First-principles data

| Formula | Symmetry | System | experimental value | Theory | Remark | Result |
|---|---|---|---|---|---|---|
| trigonal Mg6SeTe5 | P-3m1, #164 | - | - | revPBE | doubtful: it includes the strain energy of another functional's geometry | formation energy from the elements -0.87 eV per atom |
| orthorhombic titanium platinum silicide (TiPtSi) | Pnma, #62 | (0 1 0) surface plane, film thickness 9.4 Å | - | optB88-vdW | - | workfunction 4.57 eV |
| hexagonal gadolinium cobalt boride (GdCo3B2) | P6/mmm, #191 | - | - | r2SCAN meta-GGA | - | average DOS within approximately ±0.4 eV of the Fermi level 0.436 states/eV per atom; DOS spin polarization near E_F -13.35 %; largest single-site spin moment (m_max) 6.979 μB |
| orthorhombic hafnium tin oxide (HfSnO4) | Cmmm, #65 | Sn_Hf^× center, 24-atom supercell | - | HSE06@PBE | - | calculated largest energy gap near the Fermi level 4.002 eV; calculated HOMO-LUMO gap 4.002 eV |
| tetragonal Li3PS4 | I-42m, #121 | (1 0 0) surface plane, film thickness 13.9 Å | - | r2SCAN+rVV10 | - | ionization potential 5.99 eV |
| hexagonal tantalum molybdenum sulfide (TaMoS4) | P-6m2, #187 | - | - | rev-vdW-DF2 | doubtful | average DOS within approximately ±0.4 eV of the Fermi level 0.336 states/eV per atom |
| hexagonal hafnium nitride (HfN) | P6_3/mmc, #194 | (10-10) surface plane, film thickness 10.8 Å | HfN (Fm-3m): work function = 3.7 eV | rev-vdW-DF2 | - | workfunction 4.12 eV |
| orthorhombic Li4H3ZnN3 | Imm2, #44 | In_Zn center, 1 out of 4 | - | DFT (PBEsol) | doubtful: it includes the strain energy of another functional's geometry | ΔE_sub 2.12 eV |
| orthorhombic Ca-Ag compound CaAg | Cmcm, #63 | - | - | vdW-DF-C09 | - | average DOS within approximately ±0.2 eV of the Fermi level 0.575 states/eV per atom; Fermi velocity averaged over the Fermi surface 5.690 10⁵ m/s |
| CuSnO2 | P4mm | - | - | r2SCAN+D3(BJ) | - | average DOS within approximately ±0.2 eV of the Fermi level 0.377 states/eV per atom; Fermi velocity averaged over the Fermi surface 3.680 10⁵ m/s |
| Ga6P3Sb2As | C2 | (100) surface, 18.4 Å film | - | DFT (PBEsol) | - | calculated energy gap 0.72 eV |
| HfO2 | Pbca | (001) surface, 15.3 Å film | - | DFT (PBEsol) | doubtful: it includes the strain energy of another functional's geometry | E_surf 1.72 J/m2 |
| hcp Cu | P63/mmc | (0001) surface, 10.6 Å film | Cu (Fm-3m): mean surface energy = 1.78 J/m² | PET-OMat-S (machine-learned potential) | - | E_surf 1.40 J/m2 |
| monoclinic GeSi4C | Cm, #8 | (0 1 0) surface plane, film thickness 5.4 Å | - | DFT-LDA | - | workfunction 5.12 eV |
| monoclinic magnesium zinc sulfide (MgZn2S3) | Cm, #8 | (0 1 0) surface plane, film thickness 17.2 Å | - | SCAN | doubtful: it includes the strain energy of another functional's geometry | E_surf 0.62 J/m2 |
| cubic ordered Mg0.25Cd0.75O | P-43m, #215 | - | - | SevenNet-l3i5+D3(BJ) (machine-learned potential) | - | atomic volume 15.4 Å^3/atom |